When CdAl4As2P2S (space group Pm) is calculated with PBEsol+D3(BJ), the m_h* (harmonic average over directions) is 0.329 mₑ. When a neutral O vacancy (site 1 of 5) in CrPO5 (space group Cc) (28-atom cell) is calculated with r2SCAN meta-GGA, the largest displacement magnitude among host-lattice atoms is 1.418 angstrom. We ran r2SCAN meta-GGA on a neutral missing Cl atom (site 2 of 3) in CaMnCl6 (space group C2) (supercell size: 32 atoms, reference: pure elements) (remark: doubtful: it includes the strain energy of another functional's geometry) and found that its energy of formation is 0.90 eV. When the Ta4Mo3 (11-20) surface (space group R3m) (film thickness 9.1 Å) is calculated with HSE06 hybrid DFT, the work function φ is 4.76 eV.